formula; symmetry; system; functional; result
monoclinic zinc tetraphosphide; No. 14; -; HSE06; "bulk modulus in HSE06 66 GPa; shear modulus in HSE06 40 GPa; Young's modulus in HSE06 100 GPa"
hexagonal barium manganese chromium oxide BaMnCrO6; No. 186; -; r²SCAN+U; "largest atomic moment 2.57 μB; magnetisation 0.00 T; lead of parallel spins over the best other order -3 meV per magnetic atom"
trigonal palladium sulfide Pd6S; No. 163; (0001) slab; r2SCAN; surface energy 1.24 J/m2
rhombohedral vanadium molybdenum oxide VMoO3; No. 148; -; r²SCAN+U; calculated least direct gap 1.33 eV
tetragonal hafnium molybdenum nitride HfMoN; No. 129; -; r2SCAN; net magnetic moment 0.00 μB/atom
orthorhombic cesium bismuth vanadium oxide CsBi2VO6; No. 29; -; r²SCAN+rVV10; formation energy -1.94 eV/atom
orthorhombic chromium boride Cr5B2; No. 59; -; r2SCAN; "density 6.57 g/cm³; energy above competing phases 31 meV/atom; cohesive energy 4.47 eV/atom; states at Fermi level 0.37 per eV per atom"
monoclinic tin silicide Sn5Si; No. 12; -; r2SCAN; "density 5.32 g/cm³; energy above competing phases 65 meV/atom; cohesive energy 3.43 eV/atom; states at Fermi level 0.01 per eV per atom"
trigonal Ag5PO4; No. 157; -; r²SCAN+rVV10; "density 7.44 g/cm³; energy above competing phases 67 meV/atom; cohesive energy 4.01 eV/atom; states at Fermi level 0.10 per eV per atom"
monoclinic zirconium molybdenum oxide ZrMoO5; No. 15; -; r2SCAN; "shear modulus 29 GPa; Young's modulus 69 GPa"
Ti2GaSi; P21; -; r2SCAN; volume 15.5 Å³/atom
orthorhombic TaMn6Pd intermetallic; No. 38; (031) slab; r2SCAN; surface energy 1.89 J/m2
KZr3F13; R-3m; -; r²SCAN+rVV10; volume 13.7 Å³/atom
orthorhombic cupric oxide; No. 57; -; r²SCAN+U; net magnetic moment 0.00 μB/atom
triclinic silver nickel niobium oxide Ag3NiNbO5; No. 2; -; r²SCAN+U; formation energy -1.40 eV/atom
orthorhombic lanthanum molybdenum sulfide La3MoS6; No. 26; -; r²SCAN+rVV10; "largest atomic moment 1.33 μB; magnetisation 0.00 T"